First-principles data

monoclinic Ca2RuSi2(010) surface (space group C2/m, #12), 4.3 Å thick film by DFT (PBEsol) => work function 2.5 eV
cubic ZnInSn(110) surface (space group F-43m, #216), 4.6 Å thick film by r²SCAN+rVV10 => work function 4.2 eV
hexagonal PtNi2Cu3(11-20) surface (space group P-6m2, #187), 3.9 Å thick film by DFT (r2SCAN) => work function 4.6 eV
triclinic TaW(100) surface (space group P-1, #2), 10.5 Å thick film by mBEEF => work function 3.9 eV